LDA gives Mg2Ni3B (magnesium nickel boride) (R-3m, rhombohedral) an electronic DOS in a window of about ±0.4 eV centered on the Fermi energy of 0.486 states/eV per atom.

BEEF-vdW predicts that Mn7P4 (P-6m2) has an electronic DOS in a window of about ±0.4 eV centered on the Fermi energy of 0.757 states/eV per atom, a spin polarisation near the Fermi level of -21.70 % and a maximum local spin moment of 3.590 μ_B.